Computed values

We ran B3LYP-D4/C-PCM on the first intermediate in the aqueous cleavage of the Si-O bond of Si(OH)F2-OH by HF2⁻ with NH4⁺ (3 further explicit waters, etchant at 1 mol/L, its parts already together, associative path; at this point: adduct) and found that its Si-O distance (bond to the leaving group) is 1.674 Å.
We ran B3LYP-D4/C-PCM on the first transition state in the aqueous cleavage of the Si-O bond of Si(OH)3-OH by water (helped by ethylenediamine) (3 further explicit waters, etchant at 1 mol/L, associative path; at this point: Si-O forms and H transfer) and found that its Si-O distance (bond to the leaving group) is 1.650 Å, its magnitude of the imaginary frequency is 244 cm-1, its Si-O distance (forming bond) is 2.032 Å and its angle between the forming bond and the bond to the leaving group is 86 degrees.
When the third transition state in the aqueous cleavage of the Si-O bond of Si(CH3)(OH)2-OSi(OH)3 (a cluster model of a low-k organosilicate) by H2F3⁻ (3 further explicit waters, etchant at 1 mol/L, associative path; at this point: Si-O breaks) is calculated with B3LYP-D4/C-PCM, the Si-O distance (bond to the leaving group) is 2.304 Å and the magnitude of the imaginary frequency is 112 cm-1.
When the intermediate in the aqueous cleavage of the Si-O bond of Si(CH2SiH3)(OH)2-OSiH3 (a cluster model of a low-k film or a silane's monolayer) by water (helped by H3PO4) (3 further explicit waters, etchant at 1 mol/L, associative path; at this point: adduct) is calculated with B3LYP-D4/C-PCM, the Si-O distance (bond to the leaving group) is 1.908 Å.
We ran B3LYP-D4/C-PCM on the third transition state in the aqueous cleavage of the Si-O bond of Si(OH)3-OPO(OH)2 (a cluster model of phosphosilicate glass) by H2F3⁻ (3 further explicit waters, etchant at 1 mol/L, associative path; at this point: Si-O breaks and H transfer) and found that its Si-O distance (bond to the leaving group) is 2.714 Å and its magnitude of the imaginary frequency is 45 cm-1.
We ran B3LYP-D4/C-PCM on the intermediate in the aqueous cleavage of the Si-O bond of Si(OSiH3)3-OH (a cluster model of SiO2) by water (helped by NH4⁺) (3 further explicit waters, etchant at 1 mol/L, associative path; at this point: adduct) and found that its Si-O distance (bond to the leaving group) is 1.692 Å.
When the second intermediate in the aqueous cleavage of the Si-O bond of Si(OSi(OH)3)F2-OSi(OH)3 (a cluster model of SiO2) by acid hydrolysis with H3O⁺ (3 further explicit waters, etchant at 1 mol/L, associative path; at this point: adduct) is calculated with B3LYP-D4/C-PCM, the Si-O distance (bond to the leaving group) is 1.832 Å.
When the fourth intermediate in the aqueous cleavage of the Si-O bond of Si(OSiH3)F2-OSiH3 (a cluster model of SiO2) by OH⁻ (6 further explicit waters, etchant at 1 mol/L, associative path; at this point: adduct) is calculated with B3LYP-D4/C-PCM, the Si-O distance (bond to the leaving group) is 1.752 Å.
We ran B3LYP-D4/C-PCM on the first transition state in the aqueous cleavage of the Si-O bond of Si(OSiH3)2(OH)-OH (a cluster model of SiO2) by HF with HCl (3 further explicit waters, etchant at 1 mol/L, its parts already together, associative path; at this point: Si-F forms and 3 H transfers) and found that its Si-O distance (bond to the leaving group) is 1.770 Å, its magnitude of the imaginary frequency is 250 cm-1, its Si-F distance (forming bond) is 2.293 Å and its angle between the forming bond and the bond to the leaving group is 174 degrees.
We ran B3LYP-D4/C-PCM on the first transition state in the aqueous cleavage of the Si-O bond of SiF3-OSi(OH)3 (a cluster model of SiO2) by acid hydrolysis with H3O⁺ (2 further explicit waters, etchant at 1 mol/L, associative path; at this point: Si-O forms) and found that its Si-O distance (bond to the leaving group) is 1.607 Å, its magnitude of the imaginary frequency is 168 cm-1, its Si-O distance (forming bond) is 2.206 Å and its angle between the forming bond and the bond to the leaving group is 84 degrees.
We ran B3LYP-D4/C-PCM on the first intermediate in the aqueous cleavage of the Si-O bond of Si(CH3)(OH)2-OSiH3 (a cluster model of a low-k organosilicate) by HF (2 further explicit waters, etchant at 1 mol/L, associative path; at this point: adduct) and found that its Si-O distance (bond to the leaving group) is 1.778 Å, its Si-F distance (new bond) is 1.766 Å and its angle between the new bond and the bond to the leaving group is 172 degrees.
We ran B3LYP-D4/C-PCM on the fourth transition state in the aqueous cleavage of the Si-O bond of Si(OH)F2-OSi(OH)3 (a cluster model of SiO2) by two HF (3 further explicit waters, etchant at 1 mol/L, its parts already together, associative path; at this point: H transfer) and found that its Si-O distance (bond to the leaving group) is 1.852 Å and its magnitude of the imaginary frequency is 443 cm-1.